At the r²SCAN+rVV10 level, a 2-atom Cu cluster on Si(111), with one CH3 on each top Si atom (lowest form found, unreacted with the surface) (remark: this method missed its lab check; may include a change of the surface itself) shows a ΔE per atom relative to bulk metal of 2.62 eV and a binding energy per atom relative to free atoms (positive = bound) of 1.52 eV.